Calculated properties

Formula	Space group	Theory	E_surf for the lowest-energy termination of the most easily formed face [J m⁻²]
orthorhombic Th₂HTe₃	Pnma	DFT (r2SCAN)	0.35